Simulation summary

hafnon (HfSiO₄), complex of interstitial H and a substitutional B impurity at the Si site, charge +1, spin 1/2, about C1 symmetry, nucleus: O with 1 B at 1.55 Å and 2 Hf at 2.33 to 2.46 Å, with the most spin
functional: r2SCAN on HSE06 geometries
remark: in a test radical the isotropic part was over 25% off the all-electron value
isotropic part of the ¹⁷O hyperfine tensor: -94.2 MHz
uniaxial hyperfine constant b of the oxygen-17 nucleus (A∥ = a + 2b): -112 MHz

monoclinic HfO₂ (P2₁/c, no. 14), complex of interstitial Cu and a substitutional Sr impurity at the Hf site, charge 0, spin 1/2, about C1 symmetry, nucleus: O with 1 Cu at 1.93 Å and 3 Hf at 2.12 to 2.21 Å, 1.93 Å from the atom with the most spin
functional: DD-PBE0 on HSE06 geometries
isotropic part of the ¹⁷O hyperfine tensor: -40.2 MHz
uniaxial hyperfine constant b of the oxygen-17 nucleus (A∥ = a + 2b): -16.8 MHz
Voronoi spin population of the atom: 0.093 electrons